Computed values

1. Y3Zr2Sb3 (P63/mcm, No. 193): r2SCAN+rVV10 formation enthalpy -1.05 eV per atom
2. InSCl (Pmmn): r2SCAN+rVV10, quasi-harmonic to first order mean linear thermal expansion coefficient at 300 K from r2SCAN 17.5 10⁻⁶/K, r²SCAN mean coefficient of linear thermal expansion (CLTE) between 300 and 1000 K 18.1 10⁻⁶/K, thermodynamic Gruneisen parameter γth at T = 300 K from the r2SCAN meta-GGA 0.77, (∂P/∂T)_V at 300 K (r2SCAN) 1.24 MPa/K
3. zinc(II) sulfide (ZnS) (F-43m, No. 216), temperature: 300, grain: 20, mass of: S, mass: 65.4: Boltzmann equation in PET-MAD, on a structure that the potential relaxed and DFT didn't, with S's mass set to 65.4 direction-averaged lattice thermal conductivity κ_lat at 300 K from the phonon BTE with a machine learning potential and one element's atomic mass altered 25.18 W/(m K), phonon thermal conductivity κph in the best heat-conducting direction at 300 K with the mass of one atomic species altered (Boltzmann transport, machine learning interatomic potential) 25.18 W/(m K), lowest directional κL at 300 K from the phonon Boltzmann transport equation using a machine-learning interatomic potential, with one element's mass modified 25.18 W/(m K), lattice thermal conductivity anisotropy ratio κ_max/κ_min at 300 K (BTE, machine-learned potential, one element's mass changed) 1.00, isotopically pure κ_lat at 300 K (orientational average, phonon BTE, machine-learned force field, mass substitution on one element) 26.80 W/(m K), phonon ⟨Γ/ω⟩ at 300 K (MLIP, BTE, modified mass for one element) 0.84 %
4. CdGa9Sb9Se (R3m, No. 160): r2SCAN with independent particles and HSE06's gap, at long wavelengths static birefringence Δn (IPA) 0.021, independent-particle refractive index in the long-wavelength limit 3.54
5. ScAlN2 (Pmc21, No. 26): r2SCAN shear modulus G 57 GPa, Young modulus 152 GPa
6. O3-NaScO2 (R-3m): r2SCAN magnetic moment 0.00 μB per atom
7. PtTe (R-3m, No. 166): the bands' velocities (r2SCAN, with PBEsol's spin-orbit correction) ħω_p (r²SCAN) 5.43 eV
8. Hf2Se3 (Cc, No. 9): r2SCAN current spin polarization (I_maj − I_min)/(I_maj + I_min) 0.00 %, smallest principal value of the plasma frequency tensor 1.16 eV, highest Drude plasma frequency along any direction 3.70 eV, ρ × λ 23.8 10⁻¹⁶ Ω m², ρ0λ along the optimal transport axis 16.6 10⁻¹⁶ Ω m², ρ0λ along the worst transport axis 131.5 10⁻¹⁶ Ω m²
9. BaSr4O5 (R-3m, No. 166): r2SCAN B0 89 GPa
10. (113) Fe7Ni5 surface (P4/mmm, No. 123): r2SCAN WF 4.93 eV
11. Zr3SiO8 (I-42m): HSE06 calculated minimum direct band gap 5.91 eV, calculated band gap with SOC 5.70 eV, D_calc 5.59 g/cm^3, energy relative to competing phases 55 meV/atom
12. InGeTe3 (P-31m, No. 162): HSE06 calculated electronic band gap 1.05 eV